First-principles data

| crystal | symmetry | functional | mean atomic volume [Å^3/atom] |
|---|---|---|---|
| orthorhombic Ga5NP3As | Imm2 | LDA | 18.2 |